| Formula | System | Theory | Largest single-atom E_kin excluding the struck atom, following a recoil of 24.8 eV [eV] |
|---|---|---|---|
| disilicon dinitride oxide | struck N lattice atom, sinoite structure, axes c < b < a, bonded to 3 Si, 200-atom cell at 0 K, kicked along [0.24 -0.08 -1], 35° from pointing at a bonded neighbour, on a line that passes 1.0 Å from the Si atom 1.4 Å ahead | r2SCAN molecular dynamics | 3.9 |